DFT results

## monoclinic HfO2(-111) with oxygen replaced by sulfur at 0.8 per nm², starting from the clean surface, recoil ejection of S from the surface, 8.819 eV primary knock-on atom S in the topmost position, 3 S–Hf bonds to the slab, directed along the normal toward vacuum, 1.31 nm² cell, 0 K, one simulation
r2SCAN molecular dynamics results
gain in potential energy (at 91.91 fs): 7.75 eV